MnCo$_4$Pd (space group #10), (110) surface, 8.9 Å thick / GGA-PBEsol / ⟨d$_{NN}$⟩: 2.397 Å / slab thickness between the outermost nuclei: 7.581 Å / separation of the closest pair of atoms: 2.298 Å
BaPt$_4$Si$_4$ (space group #87), (100) surface, 16.9 Å thick / HSE / WF: 4.13 eV
WPt$_3$Cu$_2$ (space group #123), (110) surface, 7.8 Å thick / DFT-LDA / surface energy: 2.94 J m⁻²
InGaAlP$_3$ (space group #1), neutral $\mathrm{P_{i}}$, 24-site supercell / HSE12s / calculated largest gap near E$_F$: 0.798 eV / calculated E$_{gap}$ (HOMO-LUMO): 0.000 eV
KMnCl3 (space group I4/mcm), O substituting for Cl (2-fold site), 1 in 24 / r²SCAN / net spin magnetic moment per cell: 1 μB / maximum local spin moment: 4.502 μB
Na$_5$InO$_4$ (space group #59), (010) surface, 11.4 Å thick / GGA-PBEsol / electron affinity (EA): 2.23 eV
Cd$_2$Zn$_3$S$_3$Se$_2$ (space group #44) / WC (remark: doubtful: it includes the strain energy of another functional's geometry) / E$_f$: -0.67 eV/atom
RuB (space group Immm), (100) surface, 8.7 Å film / r²SCAN / density of electronic states g(E) within roughly 0.2 eV on either side of the Fermi level: 0.409 states/eV per atom
AgSbTe2 (space group P-3m1), neutral Te vacancy (next to 3 Ag and 3 Sb), 36-atom cell, from the pure elements / r²SCAN / formation enthalpy: -0.42 eV
Sb2Se2Te (space group R-3m), C substituting for Se, 1 in 14 / DFT-LDA / calculated largest gap near E$_F$: 0.483 eV / calculated E$_{gap}$ (HOMO-LUMO): 0.000 eV
LaCu2Sb2Se2O4 (space group I4/mmm) / optB88-vdW+U / density of electronic states g(E) within roughly 0.4 eV on either side of the Fermi level: 0.257 states/eV per atom
In$_5$AlN$_4$As$_2$ (space group #156), neutral $\mathrm{V_{As}}$ (next to 4 In), 36 atoms per supercell, pure elements as reference / GGA-PBEsol / formation enthalpy: -1.12 eV
NbAu$_4$Ag (space group #123) / GGA-PBEsol / E$_f$: -0.11 eV/atom
TiMnO$_4$ (space group #66), neutral $\mathrm{H_{i}}$, 36-site supercell / r2SCAN+rVV10 / net spin magnetic moment per cell: 19 μB / maximum local spin moment: 2.970 μB
TaRh2 (space group Pnma), (001) surface, 16.5 Å film / HISS (remark: doubtful: it includes the strain energy of another functional's geometry) / surface energy: 2.60 J m⁻²
AuAlS$_2$ (space group #72) / vdW-DF2 / bulk modulus: 25 GPa
MgGaAlSe2STe (space group P1) / SCAN+rVV10 / electron band mass: 0.26 m_0
CrCo$_7$ (space group #225), neutral $\mathrm{V_{Cr}}$, Cr-rich case, periodic cell with 32 atoms / r²SCAN / formation enthalpy: 0.81 eV
ScNbGe (space group I4/mmm), neutral Sc vacancy, 30-atom cell, from the pure elements / r²SCAN / formation enthalpy: 3.38 eV
HfIr$_6$Ga$_5$ (space group #71), neutral $\mathrm{Ir_{Ga}}$ (next to 4 Ga, 2 Hf and 8 Ir), 24 atoms per supercell, pure elements as reference / r²SCAN / formation enthalpy: 2.51 eV
half-Heusler TiPtGe (space group #216), $\mathrm{Pb_{Ge}}$, 1 out of 8 / r2SCAN+rVV10 / energy of substitution: 1.37 eV
BaNiGe (space group #62) / r2SCAN+rVV10 / E$_f$: -0.55 eV/atom
Ag$_2$AsSe$_3$ (space group #44), (010) surface, 12.0 Å thick / DFT-LDA / calculated energy band gap: 0.00 eV
RbKMgH$_4$ (space group #107), (100) surface, 4.1 Å thick / DFT-LDA / electron affinity (EA): 0.58 eV
Pd3AuTe8 (space group C2/m), neutral vacancy on the palladium sublattice (V_Pd) (site 2 of 2), 36-atom cell / vdW-DF2 / density of electronic states g(E) within roughly 0.4 eV on either side of the Fermi level: 0.520 states/eV per atom
BaPd$_2$Ag$_4$ (space group #139), neutral $\mathrm{V_{Ba}}$, 28 atoms per supercell, pure elements as reference / r2SCAN+SOC (remark: doubtful: it includes the strain energy of another functional's geometry) / formation enthalpy: 2.40 eV
Co$_3$PtCu$_4$ (space group #10), neutral $\mathrm{Cu_{Pt}}$, 32-site supercell / r2SCAN+rVV10 / density of electronic states g(E) within roughly 0.4 eV on either side of the Fermi level: 0.631 states/eV per atom / spin polarization around the Fermi energy: -55.96 % / net spin magnetic moment per cell: 23.23 μB / maximum local spin moment: 2.004 μB
Pt$_4$Cu$_5$Ge (space group #2), (001) surface, 11.5 Å thick / N12 (remark: doubtful: it includes the strain energy of another functional's geometry) / surface energy: 1.84 J m⁻²
HfV$_2$O$_6$ (space group #12), $\mathrm{Al_{V}}$, 1 out of 6 / HSE / calculated largest gap near E$_F$: 1.376 eV / calculated E$_{gap}$ (HOMO-LUMO): 1.376 eV / net spin magnetic moment per cell: 4 μB / maximum local spin moment: 0.788 μB
Zr2NbCN2 (space group P-3m1) / MS-PBEl / density of electronic states g(E) within roughly 0.4 eV on either side of the Fermi level: 0.315 states/eV per atom
Ti$_2$VRuO$_6$ (space group #146), neutral $\mathrm{v_{Ti}}$ (site 2 of 2), 40-site supercell / r²SCAN / density of electronic states g(E) within roughly 0.4 eV on either side of the Fermi level: 0.185 states/eV per atom / spin polarization around the Fermi energy: 82.53 % / net spin magnetic moment per cell: 8 μB / maximum local spin moment: 1.639 μB
Re2SSe3 (space group No. 2), Sb-on-Se substitution (site 2 of 3), 1 in 18 / DFT-LDA / calculated largest gap near E$_F$: 0.573 eV / calculated E$_{gap}$ (HOMO-LUMO): 0.000 eV